Calculated properties

1. orthorhombic ReMo$_2$NbTe$_8$ [Pmm2]: rev-vdW-DF2 total magnetic moment per atom 0.00 μB per atom
2. tetragonal BeNaP [P4/nmm]: GW (G0W0 from r2SCAN) calculated electronic band gap 2.74 eV
3. cubic Zn$_3$Ru [Pm-3m]: r2SCAN density 9.24 g cm⁻³, cohesive energy (E$_{coh}$) 2.85 eV per atom, Fermi-level density of states 0.33 per eV per atom
4. cubic sodium lanthanum disulfide [Fd-3m]: r2SCAN total magnetic moment per atom 0.00 μB per atom